Computed values

Crystal	Symmetry	System	Method	Result
rhombohedral Ca$_4$O$_6$Zr	R$\bar{3}$c, rhombohedral	-	DFT-r2SCAN	lattice thermal conductivity along the most conductive direction at 300 K (BTE, r2SCAN) 2.97 W m⁻¹ K⁻¹
YSc3S6	P21/m	-	r2SCAN+rVV10	lattice thermal conductivity along the most conductive direction at 300 K (BTE, r2SCAN) 5.49 W m⁻¹ K⁻¹
chalcopyrite-ordered GaSb$_{0.5}$As$_{0.5}$	-	-	r2SCAN+rVV10	lattice thermal conductivity along the most conductive direction at 300 K (BTE, r2SCAN) 22.80 W m⁻¹ K⁻¹
monoclinic LaN$_3$O$_3$SrTa$_2$	Cm, monoclinic	temperature: 300	DFT-r2SCAN	lattice thermal conductivity along the most conductive direction at 300 K (BTE, r2SCAN) 5.04 W m⁻¹ K⁻¹; isotopically pure average lattice thermal conductivity at 300 K (r2SCAN, BTE) 4.56 W m⁻¹ K⁻¹; four-phonon scattering rate of heat-carrying phonons normalized to their total rate at 300 K (Boltzmann equation, r2SCAN functional) 8.4 %; r2SCAN BTE mean free path Λ$_{50}$ at 50% thermal conductivity accumulation at 300 K 11.7 nm; lattice contribution to the thermal conductivity along a at 300 K (Boltzmann transport, r2SCAN functional) 4.29 W m⁻¹ K⁻¹; b-axis lattice thermal conductivity at 300 K from the Boltzmann transport equation with r2SCAN 4.97 W m⁻¹ K⁻¹
orthorhombic ordered Mg$_{0.4}$Cd$_{0.6}$Te$_{0.2}$S$_{0.8}$	Cmc2$_1$, orthorhombic	temperature: 300	DFT-r2SCAN	lattice thermal conductivity along the most conductive direction at 300 K (BTE, r2SCAN) 4.09 W m⁻¹ K⁻¹; isotopically pure average lattice thermal conductivity at 300 K (r2SCAN, BTE) 3.26 W m⁻¹ K⁻¹; four-phonon scattering rate of heat-carrying phonons normalized to their total rate at 300 K (Boltzmann equation, r2SCAN functional) 14.7 %; r2SCAN BTE mean free path Λ$_{50}$ at 50% thermal conductivity accumulation at 300 K 190.6 nm; lattice contribution to the thermal conductivity along a at 300 K (Boltzmann transport, r2SCAN functional) 2.53 W m⁻¹ K⁻¹; b-axis lattice thermal conductivity at 300 K from the Boltzmann transport equation with r2SCAN 2.99 W m⁻¹ K⁻¹
tetragonal Ga$_4$GeSb$_2$Se	I$\bar{4}$2m, tetragonal	-	r2SCAN+rVV10	lattice thermal conductivity along the most conductive direction at 300 K (BTE, r2SCAN) 10.18 W m⁻¹ K⁻¹